* 4H-SiC, interstitial oxygen paired with phosphorus at the carbon position, 4H polytype, charge 0, spin 1/2, on the quasi-cubic site of C, about C1 symmetry, nucleus: C with 4 Si at 1.86 to 1.90 Å, 5.4 Å from the atom with the most spin: DD-PBE0 on HSE06 geometries (remark: this charge is never the stable one; probably depends on the cell's size; sensitive to the k-mesh) N↑ − N↓ in the atom's Voronoi cell 0.014 electrons
* monoclinic HfO2 (P21/c), Nb on Hf's site next to Si on Hf's site, charge -1, spin 1, about C1 symmetry, nucleus: Nb with 7 O at 2.10 to 2.31 Å, part of the defect and with the most spin: DD-PBE0 on HSE06 geometries N↑ − N↓ in the atom's Voronoi cell 1.458 electrons